First-principles data

1. MnCoGa (space group P-3m1): r2SCAN formation energy -0.2 eV per atom
2. AgCrF6 (space group P-1): r2SCAN formation energy -2.2 eV per atom
3. CsErSe2 (space group R-3m): r²SCAN+rVV10 formation energy -2.0 eV per atom
4. MgHf3N (space group Cmcm): r2SCAN formation energy -0.7 eV per atom
5. Ti3Si (space group P6_3/mmc): r2SCAN formation energy -0.5 eV per atom
6. C36 MgNi2 (space group P6_3/mmc): r2SCAN formation energy -0.2 eV per atom [experiment: formation enthalpy = -13.5 kcal/mol (298 K)]
7. Mg2CdZn2S5 (space group I-4m2): r²SCAN+rVV10 formation energy -1.2 eV per atom
8. Nd2Cu2Tl (space group P4/mbm), no spin: r2SCAN formation energy -0.3 eV per atom